DFT results

crystal; case; theory; minimum adsorbate–surface N–Rh distance [angstrom]; largest N-H bond length inside the adsorbate [angstrom]
NH₃ on Rh(211) with 2.8 preadsorbed CH₂CHCH₂ per nm²; cell cross-section 1.07 nm^2; rev-vdW-DF2; 2.13; 1.03